r²SCAN predicts that AuTlI4 (C2/m) has an onset of strong absorption (10 per μm) of 1.300 eV, a reflectance at 589 nm of 20.84 %, a refractive index at 589 nm of 1.942, an extinction coefficient at 589 nm of 1.075, a refractive index at 193 nm of 1.601 and an extinction coefficient at 193 nm of 1.470.